Simulation summary

SnIn2CaTe4 (P2/m) by r²SCAN+rVV10 => DOS at EF 0.49 per eV per atom
RhIr5 (Cmmm) by r2SCAN => ε″ (interband, 0.5 eV) 119, ε″ (interband, 0.75 eV) 68, ε″ (interband, 1 eV) 50, ε″ (interband, 1.25 eV) 39, ε″ (interband, 1.5 eV) 38, ε″ (interband, 2 eV) 37
strontium acetylide-II by r2SCAN => electric field gradient Vzz at Sr 2.91 ×10²¹ V/m², (Vxx − Vyy)/Vzz at the Sr site 0.02, magnitude of the Sr quadrupole coupling constant 21.4 MHz, highest-frequency Sr NQR line 3.57 MHz, electric field gradient Vzz at C -6.91 ×10²¹ V/m², (Vxx − Vyy)/Vzz at the C site 0.01
LaYFe2Ge4 (Pm) by r2SCAN => net magnetization 0.00 Bohr magnetons per atom